At the vdW-DF3-opt1 level, Sn$_{8}$Au$_{2}$NiCo in I4/mmm (remark: doubtful) shows an energy of mixing from NiAuSn4 and CoAuSn4 in the P4/mmm structure of -1.113 meV/atom.